DFT results

DFT-HSE06 run on Sr3Al2As4 (C2/c) finished: average volume per atom = 27.0 A^3/atom
SevenNet-l3i5+D3(BJ) (machine-learned potential) run on Ca4AuAgN2 (Amm2) finished: average volume per atom = 19.4 A^3/atom